When Ca2N2S (C2/c) is calculated with DFT-PBEsol, the D(E) averaged from about 0.4 eV below to about 0.4 eV above E_F is 0.515 states/eV per atom.

When LaPd5 (F-43m) is calculated with DFT-PBEsol, the D(E) averaged from about 0.2 eV below to about 0.2 eV above E_F is 0.879 states/eV per atom, the G_Hill is 42.98 GPa, the Hill Young's modulus E_H is 117.4 GPa, the elastic tensor component C11 is 192.0 GPa, the elastic tensor component C12 is 122.0 GPa and the elastic tensor component C44 is 49.33 GPa.